{"formula": "W₂SSeTe₂", "sg": "No. 156", "xc": "r²SCAN+D3(BJ)", "elastic constant C33 [GPa]": 52.08, "elastic constant C44 [GPa]": 17.43, "ν (Hill average)": 0.197}